Simulation summary

| crystal | space group | system | functional | result |
|---|---|---|---|---|
| FeGe$_2$ | P4$_2$/mnm | neutral point defect C$_{i}$, 24-atom cell | DFT (PBEsol) | maximum host-atom displacement Δr$_{max}$ 0.528 angstrom |
| Ru$_5$Ir$_2$Ni$_3$ | P3m1 | - | DFT (PBEsol) | formation energy from the elements 0.04 eV per atom |
| Mg2Zn3SSe4 | R3m | (11-20) surface, 6.0 Å film | r2SCAN meta-GGA | mean NN distance 2.400 angstrom; film thickness (nucleus to nucleus) 4.506 angstrom; minimum nearest-neighbour distance 2.256 angstrom |
| CsRbTe | P4/nmm | - | r2SCAN meta-GGA | elastic constant C$_{44}$ 4.19 GPa; Poisson's ratio from the Hill-averaged bulk and shear moduli 0.326; longitudinal wave speed c$_L$ in a polycrystal 2.277 km s⁻¹; aggregate shear-wave velocity V$_S$ 1.156 km s⁻¹; Debye temperature from elastic constants 100.8 K |
| Hf$_2$TiNi$_4$Ge$_4$ | Immm | neutral point defect Va$_{Hf}$, 33-atom cell | HSE06 hybrid DFT | density of states N(E) averaged over approximately E$_F$ ± 0.4 eV 0.364 states/eV per atom |
| CdZn3S4 | R3m | (11-20) surface, 3.9 Å film | HSE06 hybrid DFT | CBM depth below vacuum 3.09 eV |
| WPt5Cu4 | P4/mmm | (110) surface, 5.9 Å film | HISS | density of states N(E) averaged over approximately E$_F$ ± 0.2 eV 0.395 states/eV per atom |
| MgS | Pmmn | point defect Bi$_{Mg}$ (site 2 of 2), 1 in 24 | GW (G0W0@r²SCAN) | calculated largest gap near E$_F$ 2.031 eV; calculated energy gap between occupied and unoccupied states 2.031 eV |